First-principles data

Se1 Te1 Tl1 Y1 (space group R3m), neutral Se$_\text{i}$ center, 28-atom host supercell, chemical potentials taken from the elemental phases / PET-OMat-S (machine-learned potential) / E$_{form}$: 0.6 eV